{"compound": "ordered MnCr2Te3.5S0.5", "space_group": "R3m", "method": "DFT-r2SCAN", "net magnetization [μB per atom]": 1.6}
{"compound": "FeThF6", "space_group": "P-1", "method": "r2SCAN+U", "mean atomic volume [Å³/atom]": 16}
{"compound": "β-Ga2Se3", "method": "DFT-r2SCAN", "r2SCAN high-frequency relative permittivity": 7.08, "lab value": "Ga2Se3 (phase not stated): electronic permittivity = 8.9"}
{"compound": "KCrBr3", "space_group": "Cc", "method": "a study of an altermagnet's splitting in HSE06 (with r2SCAN+rVV10's k-mesh correction)", "average altermagnetic spin splitting (HSE06) [eV]": 0.067}
{"compound": "ZnVO3", "space_group": "Pnma", "method": "DFT-r2SCAN", "enthalpy of formation [eV/atom]": -2.2}
{"compound": "CoZnAl2", "space_group": "P42/mnm", "method": "DFT-PBE", "mean atomic volume [Å³/atom]": 15}
{"compound": "Sb2Te3", "space_group": "C2/m", "method": "r2SCAN+D4", "ρ [g/cm³]": 6.16, "energy relative to the most stable decomposition products [meV atom⁻¹]": 35, "lab value": "Sb2Te3 (R-3m): density = 6.52 g/cm³"}
{"compound": "cubic spinel CoFe2O4", "method": "r2SCAN+U", "ρ [g/cm³]": 5.16, "energy relative to the most stable decomposition products [meV atom⁻¹]": 14, "lab value": "density = 5.29 g/cm³ (spinel, X-ray density)"}
{"compound": "CaBiBr2", "space_group": "R-3m", "method": "r2SCAN+rVV10", "energy relative to the most stable decomposition products [meV atom⁻¹]": 32}
{"compound": "LiBaP", "space_group": "P-6m2", "method": "HSEsol", "enthalpy of formation [eV/atom]": -1.0}
{"compound": "CoZn", "space_group": "P4/mmm", "method": "DFT-r2SCAN", "ρ [g/cm³]": 8.55, "E_coh [eV/atom]": 3.09, "D(EF) [per eV per atom]": 0.35}
{"compound": "Gd2O2Se", "space_group": "P-3m1", "method": "DFT-r2SCAN", "enthalpy of formation [eV/atom]": -3.3}
{"compound": "Y6Ir2Al", "space_group": "Immm", "method": "DFT-PBE", "theoretical band-gap energy [eV]": 0.0}
{"compound": "BaAlBO4", "space_group": "P63", "system": "start: r²SCAN", "method": "GW (G0W0@r2SCAN)", "theoretical band-gap energy [eV]": 7.2}
{"compound": "Rb4PdC16Cl6", "space_group": "Cm", "method": "r2SCAN+rVV10", "rigidity modulus [GPa]": 37, "elastic modulus [GPa]": 91}
{"compound": "LiFe6PdN2", "space_group": "P42/mmc", "method": "DFT-r2SCAN", "maximum local moment m_max [μ_B]": 3.06, "magnetization [T]": 1.78, "spin polarization ratio at the Fermi energy (absolute value) [%]": 71, "energy gain of the FM state over the most stable alternative spin configuration [meV per magnetic atom]": 47.5}
{"compound": "orthorhombic InS", "method": "r2SCAN+rVV10", "energy to release solid elemental sulfur [eV per S atom]": 1.41, "weight loss as sulfur in the first decomposition step [%]": 21.8}
{"compound": "ordered Cs0.2Rb0.8F", "space_group": "C2/m", "system": "compare: mixture", "method": "DFT-PBE", "volume per atom (PBE) [Å³/atom]": 27.13, "formation energy (DFT-PBE) [eV/atom]": -2.611}
{"compound": "CuMn2ScSe4", "space_group": "P42/nmc", "method": "DFT-PBE", "net magnetization [μB per atom]": 0.0}
{"compound": "CoThN", "space_group": "P4/nmm", "method": "DFT-r2SCAN", "enthalpy of formation [eV/atom]": -1.0}
{"compound": "Ag2MnF6", "space_group": "P42/mnm", "method": "DFT-PBE", "theoretical band-gap energy [eV]": 1.4}
{"compound": "double perovskite Ca2NiOsO6", "method": "r2SCAN+U", "ρ [g/cm³]": 6.22, "energy relative to the most stable decomposition products [meV atom⁻¹]": -30, "D(EF) [per eV per atom]": 0.24}
{"compound": "defect chalcopyrite CdAl2Te4", "method": "DFT-PBEsol", "mean atomic volume [Å³/atom]": 32}
{"compound": "RbSc(SO4)2", "space_group": "P-3", "method": "an optimally tuned hybrid with spin-orbit coupling", "theoretical band-gap energy [eV]": 9.4}